Simulation summary

Ni<sub>3</sub>IrGe<sub>2</sub>Si<sub>2</sub> (Pm), +4.5% biaxial strain in the (100) plane, other dimensions held | DFT-PBE | electronic density of states near the Fermi level (within about 0.2 eV): 0.393 states/eV per atom | strain energy per atom: 50.47 meV/atom | mean in-plane stress σ<sub>∥</sub> (positive = tensile): 11.56 GPa
PdMnGe (P-62m), on the lattice of TiPdGe | DFT-PBE | electronic density of states near the Fermi level (within about 0.2 eV): 0.448 states/eV per atom | spin polarization P close to the Fermi level: -42.55 % | largest local spin magnetic moment μ<sub>spin</sub>: 3.422 μB
NiFe<sub>3</sub>B<sub>2</sub> (Fmm2), -1% uniaxial strain along [001] | DFT-PBEsol | electronic density of states near the Fermi level (within about 0.2 eV): 0.750 states/eV per atom | spin polarization P close to the Fermi level: -19.64 % | largest local spin magnetic moment μ<sub>spin</sub>: 1.981 μB | strain energy per atom: 0.916 meV/atom | tension-positive uniaxial stress: -3.338 GPa
Mo<sub>2</sub>Ti (Fmmm), +1% biaxial strain in the (010) plane | DFT-PBE | electronic density of states near the Fermi level (within about 0.2 eV): 1.087 states/eV per atom | average band velocity magnitude at E<sub>F</sub>: 4.431 10⁵ m/s | strain energy per atom: 3.145 meV/atom | mean in-plane stress σ<sub>∥</sub> (positive = tensile): 2.988 GPa
GaCuTe<sub>2</sub> (P4/mmm) | DFT-PBEsol | electronic density of states near the Fermi level (within about 0.2 eV): 0.454 states/eV per atom | average band velocity magnitude at E<sub>F</sub>: 7.790 10⁵ m/s
In<sub>4</sub>Ag<sub>3</sub>Sb (Pm) | DFT (r2SCAN) | electronic density of states near the Fermi level (within about 0.2 eV): 0.335 states/eV per atom
Ge<sub>3</sub>Sn (P-4m2), +2% biaxial strain in the (100) plane | DFT-PBE | electronic density of states near the Fermi level (within about 0.2 eV): 0.083 states/eV per atom | strain energy per atom: 6.869 meV/atom | mean in-plane stress σ<sub>∥</sub> (positive = tensile): 2.067 GPa
GeSi<sub>5</sub>C<sub>2</sub> (Pmm2), +1% biaxial strain in the (001) plane | DFT-PBE | electronic density of states near the Fermi level (within about 0.2 eV): 0.060 states/eV per atom | strain energy per atom: 1.804 meV/atom | mean in-plane stress σ<sub>∥</sub> (positive = tensile): 2.076 GPa
hcp Hf (P63/mmc), -0.75% biaxial strain in the (10-10) plane | DFT (LDA) | electronic density of states near the Fermi level (within about 0.2 eV): 0.812 states/eV per atom | average band velocity magnitude at E<sub>F</sub>: 3.861 10⁵ m/s
Ru<sub>2</sub>GeSi (Pmn2<sub>1</sub>) | DFT (LDA) | electronic density of states near the Fermi level (within about 0.2 eV): 0.703 states/eV per atom
CuCrSeTe (P3m1), -1.6% uniaxial strain along [0001] | DFT-PBEsol | electronic density of states near the Fermi level (within about 0.2 eV): 0.262 states/eV per atom | average band velocity magnitude at E<sub>F</sub>: 3.551 10⁵ m/s | spin polarization P close to the Fermi level: 64.26 % | largest local spin magnetic moment μ<sub>spin</sub>: 2.927 μB | strain energy per atom: 1.013 meV/atom
GaIn<sub>3</sub>N<sub>2</sub>As<sub>2</sub> (P3m1) | DFT-PBEsol | electronic density of states near the Fermi level (within about 0.2 eV): 0.113 states/eV per atom